Simulation summary

r²SCAN run on rhombohedral In₂Zr₃OF₁₂ (R3̄m) finished: shear modulus = 28.9 GPa, elastic modulus = 74.8 GPa, Poisson's ratio ν = 0.29, ρ = 4.82 g cm⁻³, bulk modulus = 51.3 GPa, universal anisotropy index A^U = 2.3